| Formula | Symmetry | System | Method | Remark | Result |
|---|---|---|---|---|---|
| TiSSe | P3m1 | sheet, 2 layers | PBE+D3(BJ) | - | ⟨d_NN⟩ 2.452 Å; distance between the outermost atomic planes 8.769 Å; mean interlayer d-spacing 5.779 Å |
| B4N2PAs | P3m1 | - | SevenNet-0 (machine-learned potential) | doubtful: it relaxed to a cell whose proportions differ from the given one's by over 8% | lowest zone-centre optic mode frequency (negative when imaginary) 113.5 cm⁻¹ |
| Pb4SeS3 | - | sheet | PBEsol | doubtful: the cell and its end members may not have kept one structure | E_mix (reference: PbSe and PbS sheets of the same type) 8.028 meV atom⁻¹ |
| AgCuIn₄ | #97 | V_Ag (q = 0), 24-atom simulation cell, with respect to the elemental phases | MACE-MPA-0 (machine-learned potential) | - | E_form 0.25 eV |